DFT results

We ran r²SCAN on the (013) MnScZrS<sub>4</sub> surface in Imma and found that its surface energy γ is 0.75 J/m2.
When FeBe<sub>3</sub> in Pmmn is calculated with r²SCAN, the incompressibility is 111 GPa.
We ran r²SCAN on Fe8Al in R-3 and found that its site magnetic moment (max.) is 2.76 μ_B, its μ_0M_s is 2.20 T, its abs(P(E<sub>F</sub>)) is 34 % and its energy of the lowest non-ferromagnetic order relative to the ferromagnetic state is 253 meV per magnetic atom.
We ran r²SCAN on MgBe(SeO<sub>4</sub>)<sub>2</sub> in P-4 and found that its incompressibility is 22 GPa.
We ran r2SCAN+DMFT at 600 K with a fixed double counting, paramagnetic on B2 VRu in Pm-3m (double counting: fixed, bands: r2scan, kelvin: 600) and found that its E<sub>g</sub> (DMFT, paramagnetic) is 0.0 eV, its DMFT mass enhancement 1/Z is 1.30, its DMFT Sommerfeld coefficient per mole of formula units is 9.5 mJ/(mol K²), its largest PM-state long-lived site magnetic moment along one axis calculated with DMFT is 0.40 μ_B and its maximum root-mean-square z component of the instantaneous local moment in DMFT is 1.86 μ_B. Measurements on VRu (CsCl type, Pm-3m) find a band gap of 0 eV (a metal, no gap).
We ran r2SCAN+rVV10 on BiIr2O7 in Imma, No. 74 and found that its site magnetic moment (max.) is 0.46 μ_B, its μ_0M_s is 0.06 T, its abs(P(E<sub>F</sub>)) is 37 % and its energy of the lowest non-ferromagnetic order relative to the ferromagnetic state is -30 meV per magnetic atom.
We ran r2SCAN+rVV10 on Bi2Sn2O5 in P21 and found that its formation energy per atom is -1.50 eV per atom.
When La<sub>7</sub>Be<sub>3</sub>B<sub>39</sub> in R3 is calculated with r²SCAN, the incompressibility is 166 GPa.
We ran r²SCAN on Pd<sub>3</sub>Te<sub>2</sub> in P-42<sub>1</sub>m and found that its mean atomic volume is 22.4 A^3/atom.
We ran r²SCAN on HoCu4Au in F-43m, No. 216 and found that its formation energy per atom is -0.37 eV per atom.
When P<sub>2</sub>O<sub>2</sub>Te in Pna2<sub>1</sub> is calculated with r2SCAN+rVV10, the formation energy per atom is -1.11 eV per atom.
When LiNiOF in Pmc2<sub>1</sub> is calculated with r2SCAN+U, the formation energy per atom is -1.98 eV per atom.
We ran r2SCAN+rVV10 on BiRuTaO<sub>7</sub> in P2<sub>1</sub> and found that its mean atomic volume is 12.9 A^3/atom.
We ran r²SCAN on LiTi<sub>2</sub>VN<sub>4</sub> in I-4m2 and found that its incompressibility is 244 GPa.
We ran r²SCAN on ScGaO in I4/mmm and found that its formation energy per atom is -2.14 eV per atom.
When AgGa<sub>3</sub>As<sub>2</sub>Se<sub>2</sub> in P-4m2 is calculated with r²SCAN, the magnetization M is 0.00 Bohr magnetons per atom.
When Ca<sub>2</sub>In<sub>2</sub>O<sub>5</sub> in Pnma is calculated with TASK, the excess of the minimum direct energy gap over E<sub>g</sub> (DFT, TASK functional) is 0.00 eV.
When CaAlO<sub>2</sub> in Pbam is calculated with r²SCAN, the mean atomic volume is 13.2 A^3/atom.
We ran r2SCAN with spin-orbit coupling, self-consistent on FeNi<sub>4</sub> in I4/m and found that its magnetic anisotropy constant K (r²SCAN, self-consistent) is 0.48 MJ/m³ and its MCA energy per magnetic atom calculated self-consistently with r²SCAN is 0.032 meV.
When NiNb<sub>2</sub>O<sub>6</sub> in P4<sub>2</sub>/mnm is calculated with r2SCAN+U, the formation energy per atom is -2.62 eV per atom.
We ran r²SCAN on La2Fe4Ge3Si in Amm2 and found that its volumetric mass density is 6.85 g/cm3, its formation energy ΔE<sub>cp</sub> relative to the most competing phases is 74 meV atom⁻¹, its E<sub>coh</sub> per atom is 4.74 eV per atom and its total DOS at the Fermi energy is 0.52 per eV per atom.
When ZrTa<sub>2</sub>C<sub>2</sub> in Cm is calculated with r²SCAN, the mean atomic volume is 13.7 A^3/atom.
We ran r²SCAN on Cu<sub>2</sub>NbO<sub>4</sub>F in Pnnm and found that its calculated minimum direct band gap is 1.31 eV.
When ThNI in P4/nmm (gap: G0W0, wavelength: 589, thickness: 500) is calculated with r2SCAN with independent particles and G0W0's gap, where absorption reaches 1 per μm (remark: by direct transitions alone, 0.84 eV above the indirect gap), the optical absorption edge taken at α = 1 μm⁻¹ is 5.03 eV.
When AgGa4SnSb3 in P-43m is calculated with r2SCAN+rVV10, the magnetization M is 0.00 Bohr magnetons per atom.
We ran HSE06+D3 on CrMoF<sub>7</sub> in C2 and found that its formation energy per atom is -2.74 eV per atom.
We ran r²SCAN on the (20-21) Y<sub>2</sub>BeSi<sub>3</sub> surface in P6/mmm and found that its WF is 4.09 eV.
We ran r²SCAN on CaNi4P2 in P42/mnm and found that its magnetization M is 0.00 Bohr magnetons per atom.
When MnAgAl<sub>2</sub> in P4/mmm is calculated with r²SCAN, the site magnetic moment (max.) is 3.12 μ_B, the μ_0M_s is 0.00 T, the abs(P(E<sub>F</sub>)) is 0.00 % and the energy of the lowest non-ferromagnetic order relative to the ferromagnetic state is -25 meV per magnetic atom.
When WIr<sub>12</sub>In<sub>3</sub>B<sub>2</sub> in P-4m2 is calculated with r²SCAN, the magnetization M is 0.00 Bohr magnetons per atom.
We ran r²SCAN on CaSiAs<sub>2</sub>S<sub>6</sub> in P1 and found that its mean atomic volume is 27.6 A^3/atom.
We ran r2SCAN+U on Fr2BiCu3F11 in Pm and found that its volumetric mass density is 6.02 g/cm3 and its formation energy ΔE<sub>cp</sub> relative to the most competing phases is 21 meV atom⁻¹.